Calculated properties

DFT (PBEsol) gives GaAlCdSe3Te [P1, triclinic] a computed energy band gap of 1.55 eV.
PET-OMat-S (machine-learned potential) gives SnZnHfSc [P4mm, tetragonal] a second-order elastic constant C44 of 38.82 GPa, a polycrystalline Poisson's ratio ν (Hill average) of 0.343, a polycrystalline longitudinal elastic wave velocity v_l of 3.792 km s⁻¹, a speed of sound (shear waves, polycrystal) of 1.853 km s⁻¹ and an elastic Debye temperature θ_D of 227.0 K.